- Ce2O3 (P-3m1): r2SCAN+U formation energy -3.8 eV per atom; vs measured: formation enthalpy = -1796.2 kJ/mol, or -3.7233 eV/atom (298 K)
- CsCuTh(CN2)3 (P63): r2SCANh formation energy -0.5 eV per atom
- ScTaO4 (P21212): r²SCAN magnetic moment 0.0 μB per atom
- NaPF6 (R-3): HSE theoretical band gap 10.1 eV